First-principles data

ZnPb3Sn2Te6 in C2/m / PET-OMAD-S (machine-learned potential) / lowest zone-center optical phonon frequency (negative if imaginary) -33.33 cm⁻¹
rhombohedral Zn2TiSnO6 in R3, with the lattice vectors of Zn2TiGeO6 / PBEsol / lowest zone-center optical phonon frequency (negative if imaginary) 125.4 cm⁻¹
rhombohedral Cd2Zn3S3Te2 in R3m / PET-MAD-S 1.6 (machine-learned potential) / lowest zone-center optical phonon frequency (negative if imaginary) 27.76 cm⁻¹
rhombohedral In6AlAs6Sb in R3m, under an applied pressure of 4 GPa / GAM / lowest zone-center optical phonon frequency (negative if imaginary) 21.32 cm⁻¹
Sr2Mg3O5 in Immm, +0.8% uniaxial strain along [001] / PBEsol / lowest zone-center optical phonon frequency (negative if imaginary) -100.5 cm⁻¹ / orientationally averaged electronic relative permittivity ε_r,∞ 3.815 / orientationally averaged refractive index in the long-wavelength limit 1.953
Zr2AuCu in Cmmm / PET-OMat-S (machine-learned potential) / lowest zone-center optical phonon frequency (negative if imaginary) 54.57 cm⁻¹
L12 Ni3Fe in Pm-3m / EAM (force field) / lowest zone-center optical phonon frequency (negative if imaginary) 209.2 cm⁻¹
tetragonal SrIrCoB2 in I-4m2 / MACE-MPA-0 (machine-learned potential) / lowest zone-center optical phonon frequency (negative if imaginary) 94.70 cm⁻¹